DFT results

| formula | space group | theory | remark | result |
|---|---|---|---|---|
| Ag2CdSiTeS3 | Cm | DFT (r2SCAN) | signs depend on the cell's orientation | Pockels coefficient (r62) -0.63 pm/V; Pockels coefficient (r23) 0.61 pm/V; Pockels coefficient (r33) -0.49 pm/V; Pockels coefficient (r21) 0.26 pm/V |
| magnesium cadmium zinc sulfide Mg₂CdZn₂S₅ | #119 | DFT (r2SCAN) | signs depend on the cell's orientation | Pockels coefficient (r51) 1.38 pm/V; Pockels coefficient (r13) 1.35 pm/V |